First-principles data

According to HSE06 + transition-state theory with r²SCAN prefactors, oxygen vacancy (V_O) in low-density amorphous InGaZnO₄ (ρ = 5.53 g/cm³) (structure 7, 168 atoms per cell) (remark: a learned potential made the glass; not checked against measurements) has a log10 of the defect's diffusivity in cm²/s (at 100 °C, Fermi level at the conduction band minimum, with trapping at charge 0) of -23.7, a log10 of the defect's diffusivity in cm²/s (at 200 °C, Fermi level at the conduction band minimum, with trapping at charge 0) of -18.8, a log10 of the defect's diffusivity in cm²/s (at 300 °C, Fermi level at the conduction band minimum, with trapping at charge 0) of -15.6 and a log10 of the defect's diffusivity in cm²/s (at 400 °C, Fermi level at the conduction band minimum, with trapping at charge 0) of -13.5.
At the HSE06 + transition-state theory with r²SCAN prefactors level, H_i in a-In-Zn-O (In:Zn = 1:1) (mean over samples) (remark: a learned potential made the glass; the activation energy is too high, to judge by measurements) shows a log10 of the defect's diffusivity in cm²/s (at 100 °C, Fermi level at the conduction band minimum, with trapping at charge -1) of -17.3, a log10 of the defect's diffusivity in cm²/s (at 200 °C, Fermi level at the conduction band minimum, with trapping at charge -1) of -14.0, a log10 of the defect's diffusivity in cm²/s (at 300 °C, Fermi level at the conduction band minimum, with trapping at charge -1) of -11.8 and a log10 of the defect's diffusivity in cm²/s (at 400 °C, Fermi level at the conduction band minimum, with trapping at charge -1) of -10.3.
According to HSE06 (relaxed in HSE06) + transition-state theory with r²SCAN prefactors, H interstitial defect in amorphous Ga₂O₃ (structure 7, 180 atoms per cell) (remark: a learned potential made the glass; the activation energy is too high, to judge by measurements) has a log10 of the defect's diffusivity in cm²/s (at 100 °C, Fermi level at the conduction band minimum, with trapping at charge -1) of -22.2, a log10 of the defect's diffusivity in cm²/s (at 200 °C, Fermi level at the conduction band minimum, with trapping at charge -1) of -17.8, a log10 of the defect's diffusivity in cm²/s (at 300 °C, Fermi level at the conduction band minimum, with trapping at charge -1) of -14.9 and a log10 of the defect's diffusivity in cm²/s (at 400 °C, Fermi level at the conduction band minimum, with trapping at charge -1) of -12.8.
According to HISS + transition-state theory with r²SCAN prefactors, V_O in a-In-Ga-Zn-O (In:Ga:Zn = 1:3:2) (mean over samples) (remark: a learned potential made the glass; not checked against measurements) has a log10 of the defect's diffusivity in cm²/s (at 100 °C, Fermi level at the conduction band minimum, with trapping at charge 0) of -34.6, a log10 of the defect's diffusivity in cm²/s (at 200 °C, Fermi level at the conduction band minimum, with trapping at charge 0) of -27.4, a log10 of the defect's diffusivity in cm²/s (at 300 °C, Fermi level at the conduction band minimum, with trapping at charge 0) of -22.8 and a log10 of the defect's diffusivity in cm²/s (at 400 °C, Fermi level at the conduction band minimum, with trapping at charge 0) of -19.5.
At the HISS + transition-state theory with r²SCAN prefactors level, an O vacancy in amorphous In-Ga oxide (In:Ga = 1:2) (180-atom sample no. 5) (remark: a learned potential made the glass; not checked against measurements; the highest saddle's energy is only estimated) shows a log10 of the defect's diffusivity in cm²/s (charge +2, at 100 °C) of -21.6, a log10 of the defect's diffusivity in cm²/s (charge +2, at 200 °C) of -17.4, a log10 of the defect's diffusivity in cm²/s (charge +2, at 300 °C) of -14.6 and a log10 of the defect's diffusivity in cm²/s (charge +2, at 400 °C) of -12.7.